formula; space group; theory; remark; ΔEf [eV atom⁻¹]
Sn5C3; P-43m, cubic; PBE; doubtful: it includes the strain energy of another functional's geometry; 0.97
In4ScBAs5N; P3m1; LDA; doubtful: it includes the strain energy of another functional's geometry; -0.09